Simulation summary

Dy5Tl4 (space group P63/mcm, hexagonal); r²SCAN; formation energy of the most stable exchange antisite pair: 1.55 eV
BiTa7O19 (space group P-6c2, hexagonal); HSE06; calculated band gap Eg: 4.43 eV
Ta12Al8ON3 (space group R32), no spin; r²SCAN; V/N: 14.3 Å³/atom
LuMoO4 (space group C2/c, monoclinic); r²SCAN; K0: 174 GPa
CaMg8Zn3Te12 (space group P1); r2SCAN+rVV10; modulus of elasticity in shear: 13 GPa; Young's modulus of elasticity: 35 GPa
Nd2As4O9(100) surface (space group P-1, triclinic); r²SCAN (remark: 4f levels left out); ionization energy: 5.87 eV
Pd5InSe2 (space group I4/mmm, tetragonal); r²SCAN; V/N: 19.0 Å³/atom
CuCrP2S6 (space group C2/c, monoclinic); r2SCAN+rVV10; calculated band gap Eg: 0.96 eV
Sr3In11 (space group Immm, orthorhombic); r2SCAN+rVV10; K0: 43 GPa
Li3Mo15Se19(001) surface (space group P21/m, monoclinic), slab: large; r²SCAN; meta-GGA (r2SCAN) adsorption energy for *S: -0.27 eV
LiAg7Al8O16 (space group P-6m2, hexagonal); HSE06; calculated band gap with SOC: 3.10 eV; calculated density: 5.88 g/cm3; formation energy with respect to competing phases: 34 meV/atom
Ba4SnSb4 (space group P42/nmc, tetragonal); r2SCAN+rVV10; K0: 33 GPa
Pr3Ni6Si2 (space group Im-3m, cubic); r²SCAN; formation energy: -0.48 eV/atom
Nb3Be3B (space group Cmcm, orthorhombic); r²SCAN; formation energy: -0.40 eV/atom
OsGa3(100) surface (space group P42/mnm, tetragonal); r2SCAN+rVV10 (remark: may be polar); specific surface energy: 1.87 J m-2
WRh2Zn(001) surface (space group P4/mmm, tetragonal); RPBE; energy of hydrogen adsorption with the revised Perdew–Burke–Ernzerhof (RPBE) functional: -0.22 eV; RPBE Ead(CO): -1.177 eV; ΔE_H* − ΔE_CO* from RPBE: 0.96 eV